MgGeN$_2$ (#166); MACE-MPA-0+D3(BJ) (machine-learned potential); Voigt–Reuss–Hill shear modulus 128.9 GPa; Hill-averaged Young's modulus 316.9 GPa; elastic stiffness constant C$_{11}$ 417.5 GPa; elastic stiffness constant C$_{12}$ 135.9 GPa; elastic stiffness constant C$_{13}$ 52.78 GPa; elastic stiffness constant C$_{33}$ 440.1 GPa
HfO$_2$ (#12); PBEsol0; calculated smallest valence-to-conduction band gap at the same k-point 7.602 eV; vs experiment: HfO2 (phase not stated): smallest direct gap = 5.9 eV
Y$_2$ScInN$_4$ (#166); PBEsol; lattice parameter a 3.354 Å; cell length c 32.17 Å; calculated density 6.256 g/cm³; ⟨d$_{NN}$⟩ 2.338 Å
WSeTe, nanosheet; rev-vdW-DF2 (remark: doubtful); ionization energy 5.3 eV
LiSbMn$_2$O$_6$ (#99); PBE+U; atomic volume 12 Å^3/atom
Nb$_2$AsP (#44), -2.25% equibiaxial strain in (001), other strain components zero; LDA; DOS near E$_F$ (about ±0.2 eV) 0.175 states/eV per atom; total energy per atom referenced to zero strain 27.62 meV/atom; average in-plane stress (tensile positive) -12.54 GPa
K$_2$TaNbO$_6$ (#160), biaxially strained by -4.5% in the (11-20) plane; PBE; atomic volume 12 Å^3/atom
CaZn$_2$As$_2$ (#164); LDA; formation enthalpy -0.7 eV atom⁻¹